{"compound": "loss of one Cl atom from adsorbed BHCl to the Cu(111) surface, leaving BH* and Cl*", "method": "rev-vdW-DF2", "remark": "this method missed its lab check", "activation barrier from the adsorbed reactant [eV]": 0.48}
{"compound": "gas-phase reaction Si(NHEt)(NMe2)3 → Si(NMe2)3 + NHEt", "method": "a collision-limit estimate on ωB97M-V//PBE0-D3(BJ)", "remark": "not checked against measurements", "log10 of an upper bound on the high-pressure rate constant in s⁻¹ (200 °C)": -28.4, "log10 of an upper bound on the high-pressure rate constant in s⁻¹ (300 °C)": -19.8, "log10 of an upper bound on the high-pressure rate constant in s⁻¹ (400 °C)": -13.8}
{"compound": "free-standing 1T-PtSe2 monolayer with Cu at the Pt site", "method": "rev-vdW-DF2", "remark": "such values missed their lab check", "transition level above valence band (-1/-2) [eV]": 2.01, "transition level below conduction band (-1/-2) [eV]": -0.70, "transition level relative to the vacuum level (-1/-2) [eV]": -3.85}
{"compound": "adsorbate-free Si(100) with tilted dimers in a p(2×2) arrangement", "system": "band of the N-C stretch of CH3 bonded to N (mixed with the rock of CH3 bonded to C; the lower in wavenumber of 2 such; 2 modes per cell) at the reacting site after the step Hf(NEtMe)4 → Hf(NEtMe)3* + NEtMe*, 1.2 nm² surface cell", "method": "rev-vdW-DF2", "remark": "not checked against measurements; the product may have lower forms", "infrared intensity (per cell, field normal to the surface) [km/mol]": 6.7}
{"compound": "phosphosilicate glass with one P to eight Si (modelled as Si32P4O74)", "system": "one NH3 molecule, at one cell's bottleneck, in a ring of 7 Si and 7 O atoms, centred 2.44 Å from the nearest atom of the undisturbed glass, closest contact H to O 2.03 Å, at the transition state", "method": "r²SCAN+rVV10", "remark": "the glass is a bond-switching model", "Bader charge of the molecule [e]": 0.01, "longest bond length in the molecule [Å]": 1.019, "largest displacement of an atom of the glass [Å]": 0.31, "strain energy of the glass [eV]": 0.28}
{"compound": "loss of Cl⁻ from Si2H5Cl on gas-phase electron attachment to leave neutral Si2H5", "system": "parent molecule: chlorodisilane", "method": "PBE0-D3(BJ)//ωB97X-D3(BJ)", "remark": "not checked against measurements", "thermochemical threshold energy at 0 K [eV]": 0.91}
{"compound": "the reaction Ru(acac)3* → Ru(CH3C(O)CHC(CH2)O)(acac)2* + H* on Ru(0001) precovered with 13.2 Al per nm²", "system": "1.59 nm² cell, acac: acetylacetonate", "method": "RPBE//rev-vdW-DF2", "remark": "the surface itself rearranges; the search may have missed a lower arrangement of the layer", "energy of the transition state relative to the gas-phase reactant [eV]": 2.02, "energy of the transition state less that on the clean surface, both relative to the gas [eV]": 0.73}
{"compound": "clean Ru(0001) compared with amorphous SiO2 with an OH density of 4.1 nm⁻²", "system": "initial uptake of (2,4-dimethylpentadienyl)(ethylcyclopentadienyl)ruthenium after the inhibitor aniline (100 Pa; a layer with a one-molecule gap in each cell wherever it stays), gas-phase precursor at a pressure of 10 Pa", "method": "transition-state theory on optB88-vdW//r²SCAN+rVV10 (no better than guessing on published processes)", "remark": "r2SCAN+rVV10 missed its lab check on sticking probabilities; first steps on ideal surfaces, not a film's selectivity; one patch of a glass that a learned potential made; the slab has a lower form; this approach missed its lab check on selectivity; uptake on Ru(0001) may be too high; uptake on SiO2 is rough", "log10 of the uptake rate on Ru(0001) over that on SiO2 (250 °C)": 4.3, "log10 of the uptake rate on Ru(0001) over that on SiO2 (350 °C)": 3.4}